DFT results

| Crystal | System | Theory | Remark | Static isotropic electronic polarizability α_iso [Å3] |
|---|---|---|---|---|
| gaseous Mo(NtBu)2Me2 | name: bis(tert-butylimido)dimethylmolybdenum | ωB97M-V without VV10//ωB97X-D3(BJ) | not checked against measurements | 28.7 |
| gaseous HfCl2(NEt2) | name: dichloro(diethylamido)hafnium | ωB97M-V without VV10//ωB97X-D3(BJ) | not checked against measurements | 19.7 |
| gaseous MoMeCl5 | name: pentachloro(methyl)molybdenum | ωB97M-V without VV10//ωB97X-D3(BJ) | not checked against measurements | 21.2 |
| gaseous SnBrI3 | name: bromotriiodotin | ωB97M-V without VV10//ωB97X-D3(BJ) | not checked against measurements | 25.2 |
| gaseous Co(NH2)2 | name: diamidocobalt | ωB97M-V without VV10//ωB97X-D3(BJ) | not checked against measurements | 7.57 |
| gaseous AlCl(OH) | name: chloro(hydroxo)aluminium | ωB97M-V without VV10//ωB97X-D3(BJ) | not checked against measurements | 7.81 |
| gaseous Hf(NMe2)3 | name: tris(dimethylamido)hafnium | ωB97M-V without VV10//ωB97X-D3(BJ) | not checked against measurements | 24.3 |
| gaseous PdF2 | name: palladium difluoride | ωB97M-V without VV10//ωB97X-D3(BJ) | not checked against measurements; a ground state's spin is unsure | 4.67 |
| gaseous AlMe2(CH2tBu) | name: dimethyl(neopentyl)aluminium | ωB97M-V without VV10//ωB97X-D3(BJ) | not checked against measurements | 17.1 |
| gaseous SnClBr3 | name: tribromochlorotin | ωB97M-V without VV10//ωB97X-D3(BJ) | not checked against measurements | 17.5 |
| gaseous MoO2Cl(OiPr) | name: chloro(isopropoxo)dioxomolybdenum | ωB97M-V without VV10//ωB97X-D3(BJ) | not checked against measurements | 14.7 |
| gaseous SeH(SiH3) | name: hydrido(silyl)selenium | ωB97M-V without VV10//ωB97X-D3(BJ) | not checked against measurements | 8.64 |